Calculated properties

(100) FePdNi surface in I4mm, No. 107, thickness t = 5.2 Å
functional: PBEsol
surface energy: 2.31 J/m²

scheelite-type SrMoO₄, strontium-site gadolinium (GdSr), on 1 of 4 sublattice sites
functional: r2SCAN
net spin moment of the cell: 8 μB
largest spin moment on one atom: 6.967 μB

(101) HfCoGe₂ surface in P4/nmm, No. 129, thickness t = 10.4 Å
functional: PET-OMat-S (machine-learned potential)
surface energy: 1.46 J/m²

Ta5Pd in P4/mmm
functional: PET-OMAD-S (machine-learned potential)
bulk modulus: 191 GPa